First-principles data

- PtNiSi2 (Pmn21, No. 31), uniaxial strain ε = +3% along [010]: DFT-PBEsol distance from Ni to its farthest first-shell neighbor 2.870 Å, average transverse strain -1.041 %
- Ni5Al3 (Cmmm, No. 65), (001) in-plane biaxial strain of -2%: DFT-PBEsol distance from Ni to its farthest first-shell neighbor 2.842 Å, out-of-plane strain ε⊥ for the (001) orientation 1.895 %
- MnFePdNi5 (Immm), +2.4% biaxial strain in the (010) plane: DFT-PBEsol distance from Ni to its farthest first-shell neighbor 2.589 Å, out-of-plane strain ε⊥ for the (010) orientation -1.461 %
- Pt3NiSi4 (Pm, No. 6), (001) in-plane biaxial strain of -1%: DFT-PBE distance from Ni to its farthest first-shell neighbor 2.887 Å, out-of-plane strain ε⊥ for the (001) orientation 1.036 %
- Fe2PtNi (Cmmm, No. 65): DFT-PBE distance from Ni to its farthest first-shell neighbor 2.647 Å
- RuCoNi3Al5 (Amm2): DFT-PBE distance from Ni to its farthest first-shell neighbor 2.974 Å
- Sc3NiSi3 (C2/m, No. 12), (001) in-plane biaxial strain of -3%: DFT-PBEsol distance from Ni to its farthest first-shell neighbor 2.408 Å, out-of-plane strain ε⊥ for the (001) orientation 2.112 %
- NiCu3 (Cmmm), at 6 GPa: DFT-r2SCAN distance from Ni to its farthest first-shell neighbor 2.851 Å, relative volume variation -3.124 %
- Fe2CoNi (P2/m), -1% uniaxial strain along [010]: DFT-PBEsol distance from Ni to its farthest first-shell neighbor 2.436 Å, average transverse strain 0.497 %
- MnP-type NiSi, uniaxial strain ε = +2.4% along [001]: DFT-PBE distance from Ni to its farthest first-shell neighbor 2.741 Å, average transverse strain -0.789 %
- RuNiGe2 (Pmn21), -2% biaxial strain in the (010) plane: DFT-r2SCAN distance from Ni to its farthest first-shell neighbor 2.558 Å, out-of-plane strain ε⊥ for the (010) orientation 1.949 %
- MgNiZn (Imma): DFT-PBEsol distance from Ni to its farthest first-shell neighbor 2.908 Å